DFT results

* KB2TaO6 (Pmn21), neutral K vacancy, 40-atom cell, from the pure elements: r2SCAN+D3(BJ)-ATM defect formation energy 5.68 eV